Relaxed structures from a DFT study of interstitial O near the interface of monoclinic ZrO2(001) on amorphous SiO2

They can include metastable forms and reference structures, such as a clean host or a free molecule. Learned potentials proposed many of the starting structures, and made any amorphous part.

A periodic cell (O179Si39Zr50, charge +2), relaxed in r2SCAN:
268
Lattice="11.5549 0 0 0.1303 11.6515 0 0 0 26.6745" pbc="T T T"
O 10.609 1.864 0.105
O 0.56 4.122 0.05
O 2.94 8.705 0.105
O 8.056 8.92 0.1
O 3.494 11.418 0.06
O 1.212 6.809 0.228
O 6.252 4.179 0.3
O 2.828 2.299 0.495
O 9.783 5.37 0.547
O 0.639 9.398 0.501
O 7.539 0.298 0.601
Zr 5.776 11.495 0.62
O 5.529 7.068 0.783
Zr 3.596 6.83 0.996
Zr 10.126 9.094 0.975
Zr 0.827 2.271 1.222
Zr 7.865 4.545 1.222
Zr 9.227 0.802 1.386
Zr 4.799 3.213 1.354
Zr 2.47 10.198 1.539
Zr 0.176 5.641 1.58
Zr 6.918 8.065 1.654
O 1.239 0.334 1.79
O 8.428 2.741 1.836
O 3.709 4.929 1.787
O 5.963 9.832 1.899
O 10.797 7.446 2.051
O 5.552 1.495 2.366
O 10.245 10.808 2.426
O 7.85 6.239 2.471
O 0.955 3.836 2.552
O 3.359 8.47 2.598
O 8.736 8.754 2.741
O 10.947 1.781 2.764
O 6.397 4.076 2.841
O 1.783 6.345 2.822
O 3.936 11.08 2.783
O 3.58 2.878 3.229
O 10.436 5.176 3.248
O 8.211 0.575 3.279
O 1.284 9.834 3.28
O 5.97 7.667 3.506
Zr 0.265 0.028 3.669
Zr 7.252 2.343 3.691
Zr 2.704 4.67 3.709
Zr 9.627 7.054 3.729
Zr 4.932 9.457 3.748
Zr 4.055 1.089 4.012
Zr 1.833 8.03 4.126
Zr 8.8 10.422 4.091
Zr 10.989 3.411 4.153
Zr 6.423 5.768 4.162
O 2.003 0.81 4.442
O 4.415 5.451 4.515
O 6.777 10.116 4.506
O 8.981 3.044 4.582
O 11.376 7.608 4.634
O 5.944 1.362 5.06
O 1.342 3.698 5.117
O 8.319 6.009 5.146
O 10.673 10.668 5.082
O 3.716 8.348 5.193
O 11.295 1.509 5.381
O 6.715 3.847 5.426
O 2.139 6.156 5.442
O 9.091 8.485 5.429
O 4.473 10.838 5.372
O 3.666 2.135 5.921
O 1.425 9.104 5.941
O 8.401 11.497 5.936
O 10.619 4.503 5.976
O 6.052 6.724 6.079
Zr 1.659 1.793 6.3
Zr 6.401 11.092 6.301
Zr 8.603 4.132 6.378
Zr 4.013 6.474 6.387
Zr 11.002 8.732 6.381
Zr 10.034 0.458 6.728
Zr 5.407 2.813 6.714
Zr 0.815 5.163 6.776
Zr 7.807 7.449 6.802
Zr 3.182 9.776 6.753
O 2.216 11.578 7.085
O 4.484 4.638 7.183
O 6.875 9.267 7.187
O 9.204 2.351 7.288
O 11.497 6.983 7.342
O 6.332 1.124 7.701
O 1.682 3.463 7.727
O 11.014 10.42 7.694
O 8.679 5.772 7.811
O 4.084 8.087 7.836
O 0.166 1.333 8.01
O 7.148 3.692 8.047
O 4.903 10.659 7.959
O 2.519 6.039 8.07
O 9.487 8.297 8.136
O 8.902 0.111 8.56
O 4.347 2.498 8.57
O 2.046 9.412 8.552
O 11.235 4.8 8.669
O 6.731 7.14 8.742
Zr 1.165 11.242 8.921
Zr 8.047 1.939 8.967
Zr 3.421 4.33 8.959
Zr 5.772 8.942 8.985
Zr 10.386 6.648 9.151
Zr 4.863 0.649 9.266
Zr 0.151 2.98 9.358
Zr 7.23 5.309 9.438
Zr 9.483 9.965 9.4
Zr 2.553 7.664 9.488
O 2.837 0.309 9.676
O 5.215 4.973 9.928
O 7.493 9.635 9.858
O 9.777 2.307 10.145
O 0.578 7.251 10.078
O 6.704 0.904 10.331
O 2.051 3.292 10.27
O 11.347 10.335 10.273
O 9.086 5.471 10.429
O 4.463 7.904 10.524
O 0.578 1.128 10.59
O 7.471 3.396 10.604
O 2.93 5.706 10.634
O 5.195 10.367 10.574
O 9.848 8.085 10.93
O 4.46 1.714 11.086
O 2.154 9.067 11.163
O 9.053 11.118 11.21
Zr 2.5 1.535 11.327
O 11.376 3.965 11.296
O 6.833 6.285 11.622
Zr 10.635 0.282 11.713
Zr 9.334 3.807 11.671
Zr 4.837 6.001 11.668
Zr 7.112 10.625 11.698
Zr 6.282 2.304 11.879
Zr 0.177 8.456 11.871
Zr 1.574 4.785 12.034
Zr 3.901 9.535 11.958
O 2.483 11.279 12.275
O 5.155 3.953 12.584
O 1.561 7.001 12.558
Zr 8.489 7.223 12.574
O 7.568 8.966 12.578
O 2.639 3.116 12.799
O 11.261 10.309 12.809
O 7.272 0.748 12.987
O 9.791 1.577 13.112
O 7.824 3.127 13.128
O 9.524 5.154 13.148
O 5.311 10.806 13.063
O 4.019 7.91 13.162
O 2.05 0.618 13.309
O 3.401 5.516 13.264
O 10.655 7.309 13.4
O 0.629 0.704 13.451
Si 4.056 3.27 13.604
O 4.744 1.713 13.663
O 0.537 4.972 13.684
Si 2.769 6.959 13.653
Si 8.332 1.729 13.814
Si 10.748 5.763 14.064
O 1.41 9.433 14.18
Si 4.928 0.171 14.313
Si 0.415 10.81 14.358
O 8.131 7 14.515
O 3.746 11.249 15.005
O 3.909 3.682 15.11
O 10.522 10.678 15.095
O 2.254 7.205 15.162
O 8.116 1.712 15.414
O 6.034 0.256 15.457
O 10.576 5.456 15.636
Si 1.596 8.618 15.622
O 1.259 11.455 15.671
Si 8.181 7.474 16.058
O 0.107 8.599 16.222
O 9.008 8.863 16.163
Si 2.711 11.04 16.232
Si 10.393 9.633 16.331
Si 6.795 1.369 16.356
O 2.626 9.443 16.547
O 5.869 2.693 16.571
Si 4.483 3.563 16.617
O 6.686 7.723 16.572
O 4.674 5.094 17.059
O 8.841 6.45 17.142
Si 10.265 5.693 17.22
O 3.103 0.207 17.496
O 3.314 2.841 17.455
O 10.456 10.434 17.703
O 7.14 0.696 17.772
O 11.478 6.585 17.808
O 4.483 7.712 17.777
Si 5.996 8.31 17.902
O 6.287 9.899 17.916
Si 4.075 6.172 18.122
O 2.477 6.041 18.211
O 10.177 4.44 18.274
Si 2.897 1.567 18.355
O 1.355 1.621 18.801
Si 7.015 11.072 18.778
Si 1.074 6.393 18.928
O 6.572 7.746 19.317
Si 10.093 10.652 19.255
O 8.471 10.684 19.395
O 4.808 5.777 19.505
O 3.924 1.555 19.581
O 10.683 0.365 19.713
O 1.242 7.766 19.737
Si 10.779 4.312 19.813
O 0.594 5.181 19.88
Si 0.311 1.415 20.033
O 5.963 11.395 19.957
O 10.757 9.443 20.11
Si 6.08 6.491 20.206
O 11.112 2.81 20.251
O 7.318 5.481 20.379
O 1.769 10.182 20.539
Si 0.673 8.974 20.618
Si 4.782 0.739 20.674
O 9.757 4.869 20.932
O 1.176 0.953 21.34
O 5.727 1.795 21.437
Si 8.298 5.001 21.574
O 3.802 11.609 21.592
O 5.534 6.907 21.679
Si 2.205 11.281 21.669
O 7.73 3.561 22.127
O 5.234 4.271 22.099
O 0.55 8.521 22.169
Si 6.215 3.01 22.361
Si 5.082 5.761 22.727
O 8.309 6.141 22.756
O 1.777 10.642 23.119
O 3.584 5.894 23.248
Si 0.793 9.383 23.509
O 6.052 2.429 23.877
O 6.051 5.868 24.024
Si 7.468 6.611 24.072
O 10.934 9.889 24.087
O 7.25 8.195 24.308
O 10.234 0.697 24.395
O 1.744 4.666 24.429
O 11.325 3.008 24.473
O 8.413 10.471 24.545
O 3.547 1.434 24.622
Si 3.247 5.169 24.659
O 1.394 8.431 24.667
O 10.834 5.545 24.815
Si 4.836 2.418 24.915
Si 9.932 10.856 24.871
O 4.192 3.89 25.015
Si 0.348 4.379 25.111
Si 11.199 1.626 25.253
Si 7.406 9.459 25.319
O 8.257 6.059 25.393
O 1.145 1.082 25.718
O 6.066 10.248 25.75
O 3.473 6.185 25.846
Si 9.809 6.261 25.834
Si 2.781 1.095 26.009
O 10.256 7.773 26.08
Si 1.437 8.284 26.261
O 5.287 1.83 26.381
O 10.075 10.87 26.498

A periodic cell (O179Si39Zr50, charge +2), relaxed in r2SCAN:
268
Lattice="11.5549 0 0 0.1303 11.6515 0 0 0 26.6745" pbc="T T T"
O 0.571 4.106 0.044
O 10.605 1.845 0.094
O 2.924 8.694 0.106
O 8.037 8.902 0.094
O 3.489 11.397 0.073
O 1.207 6.796 0.211
O 6.217 4.171 0.291
O 2.822 2.274 0.511
O 9.773 5.335 0.546
O 0.623 9.378 0.51
O 7.524 0.246 0.634
Zr 5.755 11.466 0.635
O 5.502 7.026 0.808
Zr 3.565 6.804 0.985
Zr 10.105 9.072 0.968
Zr 0.817 2.243 1.219
Zr 7.84 4.517 1.204
Zr 9.219 0.781 1.389
Zr 4.784 3.196 1.373
Zr 0.167 5.622 1.575
Zr 6.895 8.041 1.649
Zr 2.456 10.172 1.554
O 1.222 0.304 1.796
O 8.388 2.704 1.803
O 3.659 4.896 1.772
O 5.92 9.792 1.89
O 10.771 7.419 2.031
O 5.534 1.462 2.381
O 10.234 10.778 2.428
O 7.835 6.208 2.456
O 0.942 3.805 2.552
O 3.339 8.435 2.603
O 10.924 1.756 2.747
O 8.713 8.731 2.724
O 6.369 4.049 2.822
O 1.757 6.327 2.826
O 3.919 11.05 2.801
O 8.225 0.561 3.308
O 3.583 2.857 3.267
O 10.445 5.163 3.251
O 1.288 9.812 3.32
O 5.976 7.646 3.524
Zr 7.216 2.308 3.682
Zr 2.673 4.641 3.713
Zr 9.601 7.027 3.711
Zr 0.364 11.648 3.668
Zr 4.906 9.417 3.762
Zr 4.032 1.051 4.033
Zr 10.964 3.377 4.142
Zr 6.401 5.731 4.148
Zr 8.767 10.383 4.096
Zr 1.818 7.993 4.151
O 1.978 0.784 4.443
O 8.947 3.07 4.51
O 4.389 5.433 4.492
O 6.739 10.122 4.482
O 11.351 7.616 4.606
O 5.927 1.314 5.069
O 1.328 3.644 5.131
O 8.296 5.974 5.125
O 10.658 10.62 5.092
O 3.701 8.304 5.204
O 11.257 1.467 5.355
O 6.673 3.799 5.404
O 2.115 6.105 5.444
O 9.046 8.445 5.393
O 4.433 10.783 5.4
O 3.646 2.036 5.977
O 10.595 4.426 5.981
O 1.419 9 6.039
O 8.379 11.375 5.978
O 6.03 6.631 6.091
Zr 1.625 1.736 6.301
Zr 8.564 4.092 6.347
Zr 6.365 11.051 6.321
Zr 3.998 6.403 6.388
Zr 10.959 8.696 6.368
Zr 10.007 0.425 6.721
Zr 5.394 2.76 6.725
Zr 0.788 5.096 6.777
Zr 7.779 7.411 6.78
Zr 3.182 9.721 6.791
O 9.046 2.25 7.139
O 6.775 9.187 7.139
O 2.146 11.485 7.074
O 4.414 4.555 7.173
O 11.441 6.913 7.274
O 6.289 1.058 7.714
O 11.006 10.37 7.724
O 1.693 3.398 7.753
O 8.645 5.724 7.786
O 4.054 8.006 7.832
O 0.132 1.318 7.971
O 7.099 3.668 8.027
O 4.854 10.609 7.997
O 2.492 5.965 8.089
O 9.458 8.273 8.062
O 8.95 0.124 8.59
O 4.402 2.479 8.636
O 11.267 4.766 8.652
O 6.722 7.112 8.76
O 2.139 9.396 8.788
Zr 8.011 1.919 8.938
Zr 1.135 11.223 8.915
Zr 3.373 4.206 8.993
Zr 5.738 8.893 8.99
Zr 10.338 6.579 9.08
Zr 4.795 0.607 9.328
Zr 0.188 2.933 9.377
Zr 7.165 5.262 9.424
Zr 9.477 9.934 9.364
Zr 2.515 7.516 9.457
O 2.768 0.374 9.616
O 7.487 9.683 9.736
O 9.732 2.584 9.849
O 5.128 4.974 9.927
O 0.519 7.224 10.001
O 11.4 10.169 10.325
O 6.701 0.88 10.351
O 2.087 3.128 10.351
O 9.008 5.503 10.411
O 4.41 7.839 10.531
O 0.504 0.983 10.562
O 7.386 3.37 10.607
O 5.255 10.325 10.585
O 2.812 5.618 10.701
O 9.676 8.036 10.787
O 4.402 1.543 11.207
O 9.084 11.043 11.196
O 11.392 3.984 11.274
Zr 2.37 1.154 11.548
Zr 9.288 3.782 11.599
O 6.747 6.141 11.649
O 2.108 8.511 11.634
Zr 7.181 10.62 11.64
Zr 4.768 5.945 11.704
Zr 11.433 8.419 11.784
Zr 6.226 2.249 11.881
Zr 10.894 11.618 11.873
Zr 1.631 4.505 12.022
Zr 4.125 9.516 12.071
O 2.892 10.958 12.075
O 9.929 1.861 12.309
O 7.429 8.839 12.391
Zr 8.387 7.138 12.486
O 4.999 3.855 12.615
O 1.683 7.446 12.565
O 2.561 2.836 12.934
O 10.974 9.941 12.869
O 7.285 0.733 13.044
O 9.531 5.034 13.138
O 0.756 0.58 13.212
O 7.766 3.115 13.153
O 4.199 7.784 13.245
O 5.514 10.676 13.165
O 3.235 5.526 13.291
O 10.521 7.255 13.281
O 0.638 5.289 13.544
O 9.79 1.472 13.718
Si 4.008 3.052 13.66
O 4.803 1.587 13.76
Si 2.871 7.017 13.766
Si 8.171 1.777 13.973
Si 10.719 5.759 13.981
Si 5.062 0.052 14.386
O 8.113 7.019 14.447
O 1.561 9.88 14.366
Si 0.822 11.359 14.576
O 3.809 3.571 15.128
O 3.898 11.067 15.06
O 2.27 7.468 15.18
O 10.902 11.105 15.228
O 6.1 0.211 15.585
O 7.992 1.835 15.566
O 10.598 5.435 15.556
O 9.062 9.175 15.626
Si 1.588 8.884 15.661
O 1.547 0.413 15.776
Si 8.317 7.739 15.879
O 11.612 8.73 16.119
Si 10.423 9.857 16.157
Si 2.931 11.206 16.354
Si 6.713 1.4 16.503
O 6.872 7.934 16.541
Si 4.408 3.612 16.628
O 5.75 2.693 16.657
O 2.476 9.689 16.764
O 4.649 5.179 16.886
O 9.164 6.915 17.006
Si 10.402 5.883 17.116
O 3.505 0.36 17.543
O 3.273 3.009 17.596
O 0.209 6.597 17.606
O 10.218 10.397 17.644
O 4.634 7.753 17.723
O 7.076 0.794 17.939
Si 6.135 8.373 17.898
O 6.323 9.967 17.995
Si 4.212 6.217 18.061
O 10.142 4.717 18.244
O 2.642 6.111 18.316
Si 3.023 1.648 18.43
O 1.468 1.46 18.774
Si 1.186 6.469 18.885
Si 6.987 11.134 18.903
Si 10.048 10.689 19.218
O 5.042 5.716 19.347
O 6.713 7.749 19.288
O 8.448 10.769 19.515
O 10.686 0.407 19.579
O 3.985 1.712 19.706
Si 10.808 4.416 19.734
O 1.253 7.861 19.675
O 0.61 5.298 19.833
Si 0.326 1.432 19.932
O 11.19 2.877 19.967
O 10.763 9.505 20.064
O 5.889 11.387 20.055
Si 6.211 6.478 20.155
O 7.45 5.489 20.392
O 1.759 10.259 20.541
Si 0.675 9.04 20.587
Si 4.774 0.793 20.775
O 9.845 4.815 20.971
O 1.086 1.017 21.323
O 5.802 1.756 21.55
Si 8.387 4.994 21.611
O 5.549 6.872 21.59
O 3.602 0.062 21.652
Si 2.138 11.363 21.685
O 5.278 4.251 22.068
O 0.549 8.562 22.133
O 7.785 3.574 22.178
Si 6.271 3.02 22.416
Si 5.105 5.749 22.669
O 8.38 6.148 22.777
O 1.694 10.706 23.122
O 3.609 5.873 23.205
Si 0.756 9.405 23.494
O 6.09 2.486 23.946
O 6.073 5.874 23.965
Si 7.49 6.611 24.067
O 10.877 9.858 24.066
O 7.262 8.193 24.299
O 10.242 0.682 24.388
O 1.737 4.709 24.411
O 11.362 2.986 24.463
O 3.564 1.428 24.638
Si 3.252 5.184 24.632
O 8.381 10.491 24.555
O 1.375 8.464 24.657
O 10.812 5.509 24.814
Si 4.84 2.431 24.945
Si 9.91 10.85 24.867
O 4.168 3.891 25.014
Si 0.357 4.37 25.105
Si 11.21 1.608 25.248
Si 7.389 9.456 25.32
O 8.238 6.044 25.405
O 1.152 1.06 25.723
O 3.484 6.214 25.808
Si 9.797 6.232 25.837
O 6.043 10.23 25.75
Si 2.787 1.076 26.019
O 10.244 7.746 26.075
Si 1.423 8.28 26.251
O 5.278 1.821 26.408
O 10.065 10.854 26.492

A periodic cell (O179Si39Zr50, charge +1, net moment 1 μB), relaxed in r2SCAN:
268
Lattice="11.5549 0 0 0.1303 11.6515 0 0 0 26.6745" pbc="T T T"
O 10.624 1.85 0.117
O 0.564 4.113 0.062
O 2.945 8.694 0.112
O 8.06 8.9 0.097
O 3.507 11.414 0.06
O 1.208 6.802 0.233
O 6.28 4.174 0.303
O 2.84 2.295 0.493
O 9.782 5.373 0.528
O 0.645 9.392 0.51
O 7.551 0.288 0.598
Zr 5.788 11.49 0.633
O 5.522 7.064 0.793
Zr 3.591 6.82 1.03
Zr 10.13 9.083 0.987
Zr 0.841 2.258 1.238
Zr 7.886 4.531 1.238
Zr 9.236 0.789 1.398
Zr 4.82 3.207 1.359
Zr 2.482 10.19 1.549
Zr 0.178 5.631 1.591
Zr 6.919 8.053 1.661
O 1.253 0.326 1.793
O 8.446 2.726 1.841
O 3.726 4.913 1.794
O 5.973 9.826 1.9
O 10.798 7.433 2.05
O 5.559 1.479 2.355
O 10.252 10.793 2.426
O 7.854 6.228 2.473
O 0.963 3.824 2.561
O 3.366 8.461 2.601
O 8.741 8.74 2.745
O 10.958 1.766 2.773
O 6.406 4.057 2.842
O 1.799 6.332 2.816
O 3.947 11.067 2.788
O 3.592 2.866 3.23
O 10.435 5.16 3.241
O 8.216 0.561 3.277
O 1.293 9.824 3.28
O 5.977 7.659 3.509
Zr 0.274 0.017 3.683
Zr 7.262 2.331 3.704
Zr 2.713 4.656 3.722
Zr 9.631 7.045 3.744
Zr 4.942 9.45 3.763
Zr 4.061 1.079 4.022
Zr 1.84 8.019 4.137
Zr 8.803 10.411 4.104
Zr 11 3.399 4.168
Zr 6.43 5.756 4.171
O 2.011 0.794 4.445
O 4.423 5.443 4.508
O 6.783 10.106 4.512
O 8.992 3.026 4.585
O 11.383 7.593 4.632
O 5.95 1.356 5.053
O 1.354 3.686 5.124
O 8.327 6.001 5.144
O 10.679 10.661 5.077
O 3.719 8.343 5.185
O 11.307 1.498 5.393
O 6.728 3.839 5.422
O 2.146 6.145 5.442
O 9.102 8.478 5.435
O 4.484 10.831 5.381
O 3.672 2.115 5.922
O 1.428 9.093 5.939
O 8.406 11.492 5.93
O 10.628 4.494 5.972
O 6.056 6.712 6.075
Zr 1.667 1.775 6.321
Zr 6.407 11.083 6.324
Zr 8.611 4.114 6.389
Zr 4.016 6.457 6.401
Zr 11.009 8.715 6.4
Zr 10.041 0.438 6.743
Zr 5.413 2.808 6.721
Zr 0.826 5.142 6.796
Zr 7.806 7.443 6.815
Zr 3.186 9.765 6.761
O 2.226 11.57 7.092
O 4.474 4.62 7.168
O 6.89 9.269 7.193
O 9.211 2.333 7.291
O 11.514 6.968 7.349
O 6.328 1.113 7.696
O 1.695 3.435 7.733
O 11.009 10.399 7.678
O 8.687 5.754 7.801
O 4.077 8.077 7.806
O 0.171 1.311 8.032
O 7.154 3.677 8.036
O 4.899 10.643 7.979
O 2.522 6.013 8.076
O 9.494 8.27 8.151
O 2.043 9.404 8.55
O 8.88 0.081 8.55
O 4.362 2.502 8.565
O 11.246 4.769 8.661
O 6.749 7.142 8.72
Zr 8.045 1.92 8.972
Zr 3.428 4.312 8.993
Zr 5.761 8.937 9.009
Zr 1.183 11.242 8.952
Zr 10.4 6.614 9.17
Zr 4.829 0.656 9.291
Zr 0.206 2.959 9.393
Zr 7.256 5.308 9.432
Zr 9.454 9.942 9.411
Zr 2.555 7.655 9.492
O 2.82 0.318 9.701
O 5.238 5.011 9.878
O 7.47 9.604 9.896
O 0.579 7.186 10.109
O 9.799 2.22 10.172
O 11.299 10.401 10.24
O 6.694 0.908 10.318
O 2.062 3.293 10.293
O 9.112 5.454 10.421
O 4.459 7.902 10.436
O 0.608 1.12 10.645
O 7.511 3.391 10.577
O 2.952 5.708 10.642
O 5.192 10.39 10.613
O 9.864 8.076 10.952
O 4.442 1.726 11.081
O 2.104 9.01 11.154
O 9.005 11.101 11.214
O 11.368 3.966 11.282
Zr 2.494 1.402 11.533
Zr 4.869 6.086 11.615
O 6.874 6.339 11.57
Zr 10.566 0.334 11.65
Zr 9.329 3.758 11.692
Zr 7.083 10.623 11.746
Zr 6.243 2.326 11.843
Zr 0.214 8.393 11.902
Zr 1.591 4.74 12.004
Zr 3.816 9.694 11.98
O 2.784 11.322 12.396
O 5.231 4.08 12.473
O 1.59 6.917 12.591
Zr 8.511 7.229 12.578
O 7.602 8.975 12.618
O 2.749 3.161 12.775
O 11.228 10.29 12.753
O 7.271 0.784 12.972
O 9.695 1.77 12.992
O 7.708 3.213 13.145
O 4.027 7.905 13.07
O 9.531 5.116 13.157
O 5.335 10.852 13.163
O 3.489 5.478 13.275
O 0.275 0.607 13.445
O 10.684 7.253 13.419
O 1.175 1.545 13.597
O 4.901 1.911 13.61
Si 4.136 3.502 13.556
Si 2.842 6.929 13.63
O 0.553 4.884 13.68
Si 8.268 1.827 13.785
Si 10.778 5.698 14.053
O 1.346 9.292 14.102
Si 4.926 0.366 14.268
Si 0.339 10.653 14.307
O 8.13 6.981 14.523
O 3.494 0.186 14.946
O 4.038 3.786 15.102
O 10.509 10.339 15.104
O 2.408 7.188 15.163
O 8.112 1.756 15.395
O 5.987 0.339 15.473
O 10.622 5.42 15.638
Si 1.785 8.629 15.569
O 1.181 11.354 15.57
Si 8.207 7.299 16.1
Si 2.698 11.187 16.082
O 2.934 9.574 16.193
Si 6.8 1.42 16.355
O 9.286 8.467 16.399
O 0.429 8.608 16.426
Si 10.556 9.424 16.441
O 5.908 2.755 16.642
Si 4.507 3.596 16.627
O 6.753 7.738 16.608
O 8.676 6.083 17.089
O 4.644 5.107 17.154
Si 10.198 5.545 17.206
O 3.305 2.825 17.379
O 2.9 0.203 17.493
O 4.469 7.745 17.721
O 10.507 10.365 17.727
O 7.168 0.717 17.755
O 11.275 6.565 17.868
Si 5.987 8.335 17.887
O 6.289 9.923 17.893
O 2.38 6.138 18.133
Si 3.991 6.235 18.12
O 10.23 4.271 18.237
Si 2.848 1.593 18.316
O 1.335 1.762 18.837
Si 7.026 11.095 18.75
Si 0.97 6.406 18.891
O 6.5 7.791 19.334
Si 10.103 10.665 19.253
O 8.48 10.704 19.369
O 3.914 1.53 19.509
O 4.649 5.906 19.561
O 10.691 0.398 19.658
O 1.136 7.766 19.718
Si 10.767 4.274 19.803
O 0.578 5.157 19.846
O 5.982 11.418 19.939
Si 0.303 1.442 20.052
Si 5.986 6.542 20.219
O 10.727 9.5 20.193
O 7.206 5.497 20.343
O 11.087 2.812 20.372
O 1.772 10.149 20.536
Si 4.769 0.748 20.627
Si 0.643 8.974 20.638
O 9.681 4.904 20.822
O 1.171 0.922 21.331
O 5.676 1.834 21.394
Si 8.236 5.025 21.502
O 3.802 11.606 21.55
O 5.506 6.944 21.718
Si 2.212 11.258 21.654
O 7.694 3.58 22.069
O 5.201 4.297 22.104
O 0.56 8.502 22.184
Si 6.183 3.029 22.333
O 8.277 6.161 22.687
Si 5.068 5.78 22.752
O 1.801 10.624 23.11
O 3.576 5.913 23.288
Si 0.809 9.375 23.517
O 6.046 2.424 23.842
O 6.063 5.868 24.028
Si 7.479 6.62 24.038
O 10.953 9.895 24.084
O 7.253 8.2 24.29
O 10.24 0.692 24.405
O 1.765 4.617 24.442
O 11.317 3.003 24.487
O 8.427 10.46 24.546
O 3.555 1.433 24.622
Si 3.253 5.157 24.686
O 1.406 8.427 24.677
O 10.874 5.553 24.814
Si 4.851 2.412 24.91
Si 9.944 10.848 24.878
O 4.221 3.889 25.015
Si 0.36 4.367 25.124
Si 11.207 1.618 25.265
O 8.297 6.062 25.329
Si 7.413 9.452 25.321
O 1.157 1.075 25.713
O 6.077 10.245 25.749
Si 9.83 6.267 25.818
O 3.463 6.163 25.879
Si 2.792 1.09 26.013
O 10.271 7.779 26.07
Si 1.441 8.277 26.273
O 5.309 1.826 26.371
O 10.085 10.857 26.502
